Simulation summary

When the gas-phase dissociative electron attachment e⁻ + Si(NH2)(NMe2) → Si(NMe2)⁻ + NH2 is calculated with B2GP-PLYP-D3(BJ)//ωB97X-D3(BJ) (remark: not checked against measurements; a ground state's spin is unsure), the thermochemical threshold energy at 0 K is 4.07 eV.
We ran rev-vdW-DF2 on CCCCC on Al-terminated gamma-TiAl(110) and found that its net Bader charge on the adsorbate is -5.89 e, its work function change on adsorption (one adsorbate per 1.37 nm²) is -0.02 eV and its highest harmonic wavenumber of the adsorbate is 1204 cm-1.
When an O atom (bonded to 4 Zn; 3.17 Å from the defect) at an O vacancy holding one H (charge -1; as H on metal; the missing O was bonded to 4 Zn; nearest metals Zn at 1.8 Å, Zn at 1.9 Å, Zn at 2.1 Å, Zn at 2.7 Å and Zn at 3.1 Å) in non-crystalline In-Zn oxide of metal composition In:Zn = 1:5 is calculated with r2SCAN (remark: not checked against measurements; a learned potential made the glass; it may ionize in a larger cell; metals trap two of the electrons, and in HSE06 such forms are almost never as stable as charge +1; without the cell's charged background, about 0.2 eV higher per unit of positive charge; with the core hole its sign may differ), the initial-state O 1s binding-energy shift (relative to its element's mean in the defect-free film) is 0.41 eV and the initial-state O 1s binding-energy shift (relative to the same atom without the defect) is 0.13 eV.
When an In atom (with a share of the trapped electrons; neighbours O at 2.14, 2.21, 2.22 and 2.56 Å; nearest metal Ga at 2.65 Å; 1.84 Å from the defect) at an O vacancy (charge 0; the missing O was bonded to 2 In and 1 Ga; nearest metals Ga at 1.8 Å, In at 1.8 Å, In at 2.7 Å, Ga at 2.9 Å and Zn at 3.3 Å) in a-InGaZnO4 (low density, 5.53 g/cc) is calculated with LAK on r²SCAN geometries (remark: such values missed their lab check, which had only other elements; a learned potential made the glass), the quadrupole coupling C_Q of ¹¹⁵In is -400 MHz and the field-gradient asymmetry η is 0.34.
When AuHf2 in I4/mmm is calculated with PBEsol + Boltzmann transport with electron-phonon scattering (remark: the same calculation in r2SCAN missed its lab check on Hall coefficients for a constant mean free path), the ordinary weak-field Hall coefficient at 295 K (negative if electron-like) (field along a) is 13.0 ×10⁻¹⁰ m³/C, the ordinary weak-field Hall coefficient at 295 K (negative if electron-like) (field along c) is 2.81 ×10⁻¹⁰ m³/C, the ordinary weak-field Hall coefficient at 295 K (negative if electron-like) (averaged over directions) is 9.58 ×10⁻¹⁰ m³/C and the phonon-limited Hall mobility at 295 K (from the means over directions) is 35 cm²/(V s).
We ran transition-state theory on ωB97M-V//r²SCAN+rVV10 on the reaction NH2* + AcOH → OAc* + NH3 (AcOH = acetic acid) on AlN(0001) surface terminated by NH2 on three quarters of the top Al and by NH3 on the remaining quarter (supercell area 1.00 nm², p_gas = 10 Pa) (remark: r2SCAN+rVV10 missed its lab check on sticking probabilities; a lower path may exist; the polar slab has an unscreened field; with estimated vibrations) and found that its log10 of the net rate per site in s⁻¹, ignoring competing reactions (150 °C) is -27.0, its log10 of the net rate per site in s⁻¹, ignoring competing reactions (250 °C) is -21.9, its log10 of the net rate per site in s⁻¹, ignoring competing reactions (350 °C) is -18.4 and its log10 of the net rate per site in s⁻¹, ignoring competing reactions (450 °C) is -15.8.
When the aqueous cleavage of the Si-N bond of Si(NHSiH3)(NH2)2-NH2 (a cluster model of silicon nitride) by acid hydrolysis with H3O⁺ (3 further explicit waters, etchant at 1 mol/L, associative path) is calculated with ωB97M-V/C-PCM//B3LYP-D4 (remark: this method missed its lab check), the Gibbs energy of the reactant complex relative to the separated reactants (25 °C) is -25.6 kJ/mol, the Gibbs energy of the first transition state relative to the separated reactants (Si-O forms, 25 °C) is -7.9 kJ/mol, the Gibbs energy of the first intermediate relative to the separated reactants (adduct, 25 °C) is -8.3 kJ/mol, the Gibbs energy of the second intermediate relative to the separated reactants (adduct, 25 °C) is 2.8 kJ/mol, the Gibbs energy of the third intermediate relative to the separated reactants (adduct, 25 °C) is -76.0 kJ/mol and the Gibbs energy of the fourth transition state relative to the separated reactants (Si-N breaks, 25 °C) is -56.5 kJ/mol.
When the gas-phase reaction Ag(iPr-fmd) → Ag + iPr-fmd (iPr-fmd: N,N'-diisopropylformamidinato) is calculated with a collision-limit estimate on ωB97M(2)//PBE0-D3(BJ) (remark: not checked against measurements), the log10 of an upper bound on the high-pressure rate constant in s⁻¹ (200 °C) is -6.2, the log10 of an upper bound on the high-pressure rate constant in s⁻¹ (300 °C) is -2.1 and the log10 of an upper bound on the high-pressure rate constant in s⁻¹ (400 °C) is 0.8.